Simulation summary

## ScZrN2 (R-3m)
r2SCAN results
incompressibility: 237 GPa

## Ni2Pt2Zn3Ge (P4/mmm)
r2SCAN results
heat of formation: -0.4 eV atom⁻¹